Simulation summary

DFT-PBEsol gives TiSi2O6 (C2) a lattice parameter a of 9.401 Å, a unit-cell parameter b of 4.967 Å, a unit-cell edge length c of 5.689 Å, a mass per unit volume of 2.502 g/cc, a mean NN distance of 1.647 Å and a β (conventional cell) of 91.36 °.

EAM (force field) gives tetragonal Ti2TaMoAl12 (P4/mmm) (remark: doubtful: it relaxed to a cell whose proportions differ from the given one's by over 8%) a lowest ω_opt(Γ) (< 0 if imaginary) of 44.59 cm^-1.